Simulation summary

Crystal	Space group	Functional	Result
La<sub>3</sub>(BO<sub>3</sub>)S<sub>3</sub>	P-1	r2SCAN	elastic constant (C11) 141 GPa; elastic constant (C12) 54.9 GPa; elastic constant (C13) 65.0 GPa; elastic constant (C22) 147 GPa; elastic constant (C23) 61.8 GPa; elastic constant (C33) 139 GPa
BiIrS	Pca2<sub>1</sub>	r2SCAN	elastic constant (C44) 71.2 GPa; elastic constant (C55) 70.8 GPa; elastic constant (C66) 72.9 GPa
Np<sub>2</sub>O<sub>5</sub>	C2/c	r2SCAN	elastic constant (C46) -17.9 GPa
Zr<sub>6</sub>C<sub>3</sub>O<sub>2</sub>	C2/m	r2SCAN	elastic constant (C44) 109 GPa; elastic constant (C55) 122 GPa; elastic constant (C66) 121 GPa; elastic constant (C15) -6.9 GPa; elastic constant (C25) 7.5 GPa; elastic constant (C35) -1.5 GPa
Ca<sub>4</sub>RhGa	C2/c	r2SCAN	elastic constant (C11) 69.9 GPa; elastic constant (C12) 12.7 GPa; elastic constant (C13) 14.7 GPa; elastic constant (C22) 60.2 GPa; elastic constant (C23) 20.2 GPa; elastic constant (C33) 64.1 GPa
Au<sub>8</sub>In<sub>2</sub>Al	Immm	r2SCAN	elastic constant (C11) 164 GPa; elastic constant (C12) 91.6 GPa; elastic constant (C13) 110 GPa; elastic constant (C22) 71.8 GPa; elastic constant (C23) 87.6 GPa; elastic constant (C33) 131 GPa
CaScSn<sub>2</sub>	Amm2	r2SCAN	elastic constant (C11) 104 GPa; elastic constant (C12) 44.2 GPa; elastic constant (C13) 24.4 GPa; elastic constant (C22) 97.0 GPa; elastic constant (C23) 28.4 GPa; elastic constant (C33) 108 GPa
Sr2Rh3Ge	R-3m	r2SCAN	elastic constant (C11) 182 GPa; elastic constant (C12) 64.2 GPa; elastic constant (C13) 74.0 GPa; elastic constant (C33) 190 GPa; elastic constant (C44) 30.8 GPa; elastic constant (C14) 1.7 GPa
C<sub>10</sub>H<sub>16</sub>Ag<sub>2</sub>I<sub>4</sub>N<sub>4</sub>	P-1	r²SCAN+rVV10	elastic constant (C11) 27.3 GPa; elastic constant (C12) 7.6 GPa; elastic constant (C13) 9.3 GPa; elastic constant (C22) 20.3 GPa; elastic constant (C23) 8.0 GPa; elastic constant (C33) 29.2 GPa
Y2ZnGe2	C2/m	r2SCAN	elastic constant (C46) -8.4 GPa
Bi<sub>2</sub>CuF<sub>12</sub>	P-1	r²SCAN+rVV10	elastic constant (C11) 45.0 GPa; elastic constant (C12) 15.1 GPa; elastic constant (C13) 16.0 GPa; elastic constant (C22) 74.7 GPa; elastic constant (C23) 20.5 GPa; elastic constant (C33) 45.7 GPa
Ti4VN4	I4/m	r2SCAN	elastic constant (C11) 411 GPa; elastic constant (C12) 96.9 GPa; elastic constant (C13) 135 GPa; elastic constant (C33) 492 GPa; elastic constant (C44) 145 GPa; elastic constant (C66) 169 GPa
YCo<sub>3</sub>Ga<sub>2</sub>	P6/mmm	r2SCAN	elastic constant (C11) 211 GPa; elastic constant (C12) 103 GPa; elastic constant (C13) 83.1 GPa; elastic constant (C33) 222 GPa; elastic constant (C44) 57.7 GPa
Tb(NO<sub>3</sub>)<sub>3</sub>	P2<sub>1</sub>/c	r²SCAN+rVV10	elastic constant (C11) 50.4 GPa; elastic constant (C12) 19.0 GPa; elastic constant (C13) 13.9 GPa; elastic constant (C22) 95.8 GPa; elastic constant (C23) 7.1 GPa; elastic constant (C33) 47.4 GPa
CsNi(SCN)<sub>3</sub>	P2<sub>1</sub>/c	r2SCAN	elastic constant (C44) 6.1 GPa; elastic constant (C55) 3.1 GPa; elastic constant (C66) 7.8 GPa; elastic constant (C15) 0.6 GPa; elastic constant (C25) 0.3 GPa; elastic constant (C35) 1.8 GPa
TiTaNb<sub>4</sub>	C2/m	r2SCAN	elastic constant (C11) 218 GPa; elastic constant (C12) 135 GPa; elastic constant (C13) 149 GPa; elastic constant (C22) 239 GPa; elastic constant (C23) 121 GPa; elastic constant (C33) 225 GPa
La<sub>3</sub>InSn<sub>3</sub>	C2/m	r2SCAN	elastic constant (C44) 51.2 GPa; elastic constant (C55) 15.9 GPa; elastic constant (C66) 30.2 GPa; elastic constant (C15) -2.3 GPa; elastic constant (C25) 2.6 GPa; elastic constant (C35) -6.0 GPa
MnPd<sub>4</sub>Bi	C2/m	r2SCAN	elastic constant (C11) 198 GPa; elastic constant (C12) 127 GPa; elastic constant (C13) 87.8 GPa; elastic constant (C22) 186 GPa; elastic constant (C23) 112 GPa; elastic constant (C33) 200 GPa
Ti3ZnB4	Pmmm	r2SCAN	elastic constant (C44) 206 GPa; elastic constant (C55) 211 GPa; elastic constant (C66) 238 GPa
Ti<sub>6</sub>Ga<sub>2</sub>C	P-62m	r2SCAN	elastic constant (C11) 264 GPa; elastic constant (C12) 69.7 GPa; elastic constant (C13) 95.9 GPa; elastic constant (C33) 248 GPa; elastic constant (C44) 119 GPa
Sc<sub>4</sub>Pd<sub>3</sub>Sn	R-3m	r2SCAN	elastic constant (C11) 149 GPa; elastic constant (C12) 100 GPa; elastic constant (C13) 76.3 GPa; elastic constant (C33) 169 GPa; elastic constant (C44) 33.5 GPa; elastic constant (C14) -4.4 GPa
YSc<sub>2</sub>IrO<sub>8</sub>	Cmmm	r2SCAN	elastic constant (C11) 304 GPa; elastic constant (C12) 41.2 GPa; elastic constant (C13) 132 GPa; elastic constant (C22) 346 GPa; elastic constant (C23) 88.9 GPa; elastic constant (C33) 336 GPa
ScAsSe	Pnma	r2SCAN	elastic constant (C11) 161 GPa; elastic constant (C12) 60.4 GPa; elastic constant (C13) 56.2 GPa; elastic constant (C22) 166 GPa; elastic constant (C23) 55.2 GPa; elastic constant (C33) 107 GPa
Ca3Ni2Zn9	Immm	r2SCAN	elastic constant (C44) 13.5 GPa; elastic constant (C55) 40.2 GPa; elastic constant (C66) 42.2 GPa
Sc<sub>2</sub>MnFeGe<sub>2</sub>C	Cm	r2SCAN	elastic constant (C44) 103 GPa; elastic constant (C55) 66.7 GPa; elastic constant (C66) 64.7 GPa; elastic constant (C15) 13.5 GPa; elastic constant (C25) 0.9 GPa; elastic constant (C35) 1.8 GPa
Ca<sub>2</sub>CrNbO<sub>6</sub>	P2<sub>1</sub>/c	r²SCAN+U	elastic constant (C44) 109 GPa; elastic constant (C55) 95.3 GPa; elastic constant (C66) 115 GPa; elastic constant (C15) -0.2 GPa; elastic constant (C25) -3.4 GPa; elastic constant (C35) 7.8 GPa
HfVO4F	C2/m	r2SCAN	elastic constant (C11) 230 GPa; elastic constant (C12) 69.8 GPa; elastic constant (C13) 123 GPa; elastic constant (C22) 265 GPa; elastic constant (C23) 61.7 GPa; elastic constant (C33) 237 GPa
MgCd<sub>2</sub>O<sub>3</sub>	Cc	r2SCAN	elastic constant (C46) -15.1 GPa
Ca<sub>2</sub>Co<sub>2</sub>Sn<sub>2</sub>C	C2/m	r2SCAN	elastic constant (C46) 4.9 GPa
Au<sub>2</sub>CuGe	P4/mmm	r2SCAN	elastic constant (C11) 132 GPa; elastic constant (C12) 117 GPa; elastic constant (C13) 119 GPa; elastic constant (C33) 174 GPa; elastic constant (C44) 34.6 GPa; elastic constant (C66) 34.4 GPa
W3Mo	P2/m	r2SCAN	elastic constant (C44) 152 GPa; elastic constant (C55) 161 GPa; elastic constant (C66) 161 GPa; elastic constant (C15) -0.3 GPa; elastic constant (C25) 16.4 GPa; elastic constant (C35) -15.4 GPa
BaAgIn<sub>2</sub>Ge	I4mm	r2SCAN	elastic constant (C11) 73.4 GPa; elastic constant (C12) 39.8 GPa; elastic constant (C13) 34.5 GPa; elastic constant (C33) 90.5 GPa; elastic constant (C44) 32.9 GPa; elastic constant (C66) 29.1 GPa